First-principles data

Compound  Space group  System  Theory  Remark  Result
PaZnGe2  P4/mmm  -  r²SCAN  -  formation energy -0.4 eV/atom
Ni3PdGe4 (10-2)  P21/m  non-spin-polarized  r²SCAN  -  work function 4.9 eV
BeCdGe2As4  I-4  -  HSE06  -  calculated band gap 1.0 eV
disodium tellurate (100)  Pbcn  -  r²SCAN  -  surface energy 0.6 J/m2
LiSc2Te3  Immm  -  r²SCAN  -  elongation of the equilibrium shape 1.03; flatness of the equilibrium shape 1.037; mean surface energy of the equilibrium shape 0.36 J/m²; formation energy of a 5 nm particle -1.269 eV per atom; sphericity of the equilibrium shape 0.84
ordered MgTe0.75Se0.25  Pmn21  -  r2SCAN+rVV10  -  volume 31 Å³/atom
CaSi2B2O8  Pnma  interstitial Li  r2SCAN, against HSE06's band edges  -  defect's donor level, below the conduction-band bottom 1.51 eV; defect's acceptor level, above the valence-band top 6.17 eV; defect's deepest level, from the nearer band edge 1.51 eV
PdSc4O8 (100)  Cmmm  -  r2SCAN+U+rVV10  perhaps lowered by a distortion  surface energy 0.5 J/m2